- clean (100) surface of TiN, tricarbonyl(trimethylenemethane)ruthenium adsorbed on a full inhibitor layer of acetone (bound by acetone → C3H5O* + ½ H2; 3.4 per nm²), less one molecule per cell,, surface cell area 1.78 nm², p = 10 Pa: transition-state theory on r2SCAN+rVV10 (remark: not checked against measurements; with estimated vibrations) log10 θ<sub>eq</sub> of the intact molecule at 250 °C, neglecting reactions -6.8
- W (110), bare, tetrakis(dimethylamido)molybdenum adsorbed on a full inhibitor layer of aniline (bound by aniline → C6H6N* + ½ H2; 2.7 per nm²), surface cell area 1.48 nm², p = 10 Pa: transition-state theory on r2SCAN+rVV10 (remark: not checked against measurements; with estimated vibrations) log10 θ<sub>eq</sub> of the intact molecule at 250 °C, neglecting reactions -7.7
- amorphous HfO<sub>2</sub> bearing 6.7 fluorine atoms per square nanometer, bis(ethylcyclopentadienyl)ruthenium adsorbed on a full inhibitor layer of aniline (bound by aniline → aniline*; 3.3 per nm²), surface cell area 1.19 nm², p = 10 Pa: transition-state theory on rev-vdW-DF2//r2SCAN+rVV10 (remark: not checked against measurements; one patch of a glass that a learned potential made; the slab has a lower form; with estimated vibrations) log10 θ<sub>eq</sub> of the intact molecule at 250 °C, neglecting reactions -8.0
- amorphous SiO2 with 4.1 OH per nm², dicarbonyl(cyclopentadienyl)(ethyl)ruthenium adsorbed on a full inhibitor layer of bis(dimethylamino)dimethylsilane (bound by SiMe2(NMe2)2 + H* → SiC4H12N* + C2H7N; 2.1 per nm²), 1.45 nm² cell, gas at 10 Pa: transition-state theory on r2SCAN+rVV10 (remark: not checked against measurements; one patch of a glass that a learned potential made; the slab has a lower form; with estimated vibrations) log10 θ<sub>eq</sub> of the intact molecule at 250 °C, neglecting reactions -7.4
- Cu (111), bare, HfCl4 adsorbed on a full inhibitor layer of pinacolborane (bound by HBpin → BC6H12O2* + ½ H2; 2.7 per nm²), less one molecule per cell,, surface cell area 1.48 nm², p = 10 Pa: transition-state theory on rev-vdW-DF2//r2SCAN+rVV10 (remark: not checked against measurements; the inhibitors move aside, over an unknown barrier; with estimated vibrations) log10 θ<sub>eq</sub> of the intact molecule at 250 °C, neglecting reactions -2.8
- Ru (0001), bare, bis(ethylcyclopentadienyl)ruthenium adsorbed on a full inhibitor layer of benzenethiol (bound by PhSH → C6H5S* + ½ H2; 1.9 per nm²), less one molecule per cell,, surface cell area 1.57 nm², p = 10 Pa: transition-state theory on r2SCAN+rVV10 (remark: not checked against measurements; the inhibitors move aside, over an unknown barrier; with estimated vibrations) log10 θ<sub>eq</sub> of the intact molecule at 250 °C, neglecting reactions 0.0